Simulation summary

We ran PET-OMat-S (machine-learned potential) on Ta5Nb2Ni6 in R-3m and found that its c44 is 79.06 GPa, its Poisson's ratio ν_H in the Hill approximation is 0.314, its v_L (polycrystal) is 4.934 km/s, its transverse sound velocity v_t of the polycrystalline aggregate is 2.569 km/s and its Debye temperature from elastic constants is 350.7 K.